DFT results

When a (111) slab of rock-salt PbTe (terminated by a half layer of Te over Pb, from the bulk band edges) is calculated with HSE06, the CBM depth below vacuum is 4.15 eV. In the lab, PbTe (Fm-3m) shows an electron affinity of 4.7 eV. We ran HSE06 on a (10-11) slab of Ca3CoIrO6 [R-3c] (terminated by Ca over O, from the bulk band edges) and found that its CBM depth below vacuum is 3.25 eV.